{"compound": "product adduct in the gas-phase ligand-exchange reaction of TiI4 with In(CH3)3 to give Ti(CH3)I3 and In(CH3)2I", "system": "spin-zero state", "method": "ωB97X-D3(BJ)", "In-I bond distance (bond that forms during the reaction) [Å]": 2.81, "In-I Mayer bond order (bond formed by the reaction)": 0.54}